Crystal	Space group	Theory	DOS(EF) [per eV per atom]
orthorhombic NbCuZnAl	Pmmm	r2SCAN meta-GGA	0.40